Calculated properties

With DFT-HSE06, we obtain for molybdenum on the titanium site (MoTi) in TiCu2Al4 [#160] (1 in 4) a substitution energy of -0.03 eV.